DFT (LDA) run on KAlS2 (space group No. 5), Sn_Al (site 2 of 2), substituted fraction x = 1/8 finished: total spin moment ms of the cell = 1 μB, largest on-site spin moment = 0.159 μB